Calculated properties

| formula | symmetry | case | functional | calculated direct gap E<sub>g</sub>,dir [eV] |
|---|---|---|---|---|
| MgCuP | F-43m | (110) surface, 8.2 Å film | HSE06 | 1.149 |
| K2CaSn2S4 | C2/m | - | HSE06 | 1.716 |
| GaAlSeS | P-3m1 | sheet, 4 layers | r2SCAN | 2.597 |
| FrPbBi | Imm2 | (010) surface, 7.2 Å film | HSE06 | 1.335 |
| SrGaSiH | P3m1 | (11-20) surface, 8.3 Å film | HSE12 | 1.280 |
| rhombohedral ordered Hg<sub>0.5</sub>Mg<sub>0.5</sub>Te | R3m | (11-20) surface plane, 4.6 Å film | HSE06@PBE | 2.637 |
| monoclinic CdHgZnSe<sub>3</sub> | Cm | - | HSE06 | 1.043 |
| monoclinic Cd<sub>3</sub>SeTe<sub>2</sub> | Cc | (010) surface plane, 13.5 Å film | HISS | 2.210 |